Compound & Symmetry & System & Theory & Remark & Isotropic ¹⁷O hyperfine constant A$_{iso}$ [MHz] & Electron–nuclear dipolar coupling constant T for ¹⁷O (A∥ = A$_{iso}$ + 2T) [MHz] \\
\hline
monoclinic HfO$_{2}$ & P2$_{1}$/c & Lu$_{\mathrm{Hf}}$ defect, charge +1, spin 1, about C1 symmetry, nucleus: O with 3 Hf at 2.04 to 2.17 Å, 2.72 Å from the atom with the most spin & r²SCAN on HSE06 geometries & a lower, rearranged state exists; in a test radical the isotropic part was over 25% off the all-electron value & -8.45 & -7.37 \\